DFT results

Compound & Case & Theory & Remark & Principal ²⁰⁹Bi hyperfine value (smallest in size) [MHz] & Principal ²⁰⁹Bi hyperfine value (middle in size) [MHz] & Principal ²⁰⁹Bi hyperfine value (largest in size) [MHz] \\
\hline
Si & complex of substitutional bismuth and the nitrogen interstitial (Bi$_{Si}$–N$_{i}$), charge +1, spin 1/2, about Cs symmetry, nucleus: Bi with 4 Si at 2.64 to 2.77 Å, part of the defect, 3.38 Å from the atom with the most spin & HSE & sensitive to the k-mesh; the isotropic part lacks core polarization & 3415 & 3537 & 3673 \\